When a self-supporting film (orientation (10-10), thickness 1.26 nm) of WC (P-6m2) (asymmetric slab of 10 atomic layers, C-terminated top surface) is calculated with r2SCAN (remark: magnetic here, unlike the bulk, perhaps spuriously; functionals differ widely on its moments; another spin state competes), the N(EF) is 0.284 states/(eV atom).

When random substitution of rhodium by silicon in Rh2Si (Pnma) (concentration 9% on the rhodium sublattice, 6.2 per 100 sites overall) is calculated with LDA on PBEsol geometries (remark: the perfect host distorts too), the N(EF) is 0.53 states/(eV atom).

We ran RPBE on rescaled r2SCAN geometries on a self-supporting film (orientation (111), thickness 1.12 nm) of RuAl (Pm-3m) (13 atomic layers, Al-terminated on both sides, ordered H adlayer of 6.5 atoms/nm² on the top surface) and found that its electronic density of states D(EF) per atom of the conducting material is 1.04 states/(eV atom).

When an isolated [2-1-10] wire in vacuum, 0.94 nm in diameter, of Ru (P63/mmc) (14-atom repeat unit) is calculated with PBEsol on rescaled r2SCAN geometries (remark: functionals differ widely on its moments; its moments gain little, and may vanish with more k-points), the N(EF) is 1.61 states/(eV atom).

We ran PBEsol on rescaled r2SCAN geometries on a self-supporting film (orientation (111), thickness 0.48 nm) of Au (Fm-3m) (2 monolayers) and found that its N(EF) is 0.319 states/(eV atom).

When randomly placed B atoms on Si sites in WSi2 (I4/mmm) (3.2 per 100 lattice sites, or 5% of the Si sites) is calculated with PBEsol, the N(EF) is 0.17 states/(eV atom).

When random substitution of titanium by aluminum in TiN (Fm-3m) (concentration 6% on the titanium sublattice, 2.9 per 100 sites overall) is calculated with PBEsol, the N(EF) is 0.39 states/(eV atom).

When atomic site-swapping disorder in Al4Ca (I4/mmm) (degree of long-range order η = 0.75, 1 for perfect order, 0 for a random alloy) is calculated with LDA on PBEsol geometries (remark: the lattice partly rebuilt itself on relaxing; a cell changed shape, which a film might not allow), the N(EF) is 0.39 states/(eV atom) and the excess energy per atom over the defect-free crystal is 0.078 eV/atom.